Computed values

* unsupported (011) nanosheet comprising 8 cationic layers of orthorhombic Pca21-ZrO2, polar axis c, at +1.5% biaxial strain, with 1 × (OH⁻ added on the positive face and H⁺ added on the negative face) per 39 Å² cell: PBEsol on r²SCAN+rVV10 geometries (remark: not checked against measurements) surface energy (mean of both faces, relative to the equally strained crystal and free H2O at 0 K) 1.06 J/m2, energy relative to the bulk monoclinic (P21/c) phase without strain and free H2O at 0 K 396.9 meV per cation, energy of the equally strained crystal that it was cut from relative to the bulk monoclinic (P21/c) phase without strain 73.4 meV per cation
* a free-standing (101) film of 12 cation layers cut from polar orthorhombic (Pca21) Hf0.5Zr0.5O2, polar axis c, Hf and Zr in alternate planes, with 3 H2O taken up on each face and 1 × (H⁺ taken off on the positive face and H⁺ added on the negative face) per 37 Å² cell: LDA on r²SCAN+rVV10 geometries (remark: not checked against measurements) surface energy (mean of both faces, relative to the crystal and free H2O at 0 K) -0.43 J/m2, energy relative to the bulk monoclinic (P21/c) phase and free H2O at 0 K -39.9 meV per cation, energy of the crystal that it was cut from relative to the bulk monoclinic (P21/c) phase 43.3 meV per cation, energy change from the bare film (per cell, taking up H2O, negative if favorable) -12.009 eV
* freestanding HfO2 membrane with (010) faces and 6 cation layers, derived from the monoclinic P21/c polymorph, with 2 HCl taken up on each face per 26 Å² cell: LDA on r²SCAN+rVV10 geometries (remark: not checked against measurements) surface energy (mean of both faces, relative to the crystal and free HCl at 0 K) -0.44 J/m2, energy relative to the bulk monoclinic (P21/c) phase and free HCl at 0 K -121.2 meV per cation, energy change from the bare film (per HCl taken up, negative if favorable) -1.788 eV